Calculated properties

Task: estimate the r²SCAN+SOC result for a (101)-oriented tetragonal YCuBi2 surface (P4/nmm, #129) (t_film = 8.1 Å) (remark: doubtful: it includes the strain energy of another functional's geometry).
Answer: surface energy 0.5 J m-2

Q: What does hybrid DFT (HSE06) give for a (110)-oriented cubic Mg2ScPd surface (F-43m, #216) (t_film = 7.1 Å) (remark: doubtful: it includes the strain energy of another functional's geometry)?
A: The surface energy is 1.0 J m-2.

Q: What does DFT-LDA give for a (10-10)-oriented rhombohedral Cs2InBiI6 surface (R-3, #148) (t_film = 10.2 Å) (remark: doubtful: it includes the strain energy of another functional's geometry)?
A: The surface energy is 0.2 J m-2.

Task: estimate the SevenNet-l3i5+D3(BJ) (machine-learned potential) result for a (010)-oriented monoclinic AgBi2O3F surface (P2_1/m, #11) (t_film = 5.3 Å).
Answer: surface energy 0.7 J m-2

Q: What does SCAN+rVV10 give for a (010)-oriented monoclinic InGa2PSb2 surface (Cm, #8) (t_film = 8.5 Å) (remark: doubtful: it includes the strain energy of another functional's geometry)?
A: The surface energy is 0.6 J m-2.

Q: What does DFT (PBEsol) give for the (10-10) surface of Hf3Ti3GeSi2 (P-62m) (18.1 Å film)?
A: The surface energy is 2.6 J m-2.

Task: estimate the HSEsol result for a (100)-oriented tetragonal plutonium(III) oxybromide surface (P4/nmm, #129) (t_film = 8.1 Å) (remark: doubtful: it includes the strain energy of another functional's geometry).
Answer: surface energy 0.6 J m-2

Q: What does DFT (PBEsol) give for the (11-20) surface of MgCd4Se2Te3 (R3m) (6.7 Å film)?
A: The surface energy is 0.3 J m-2.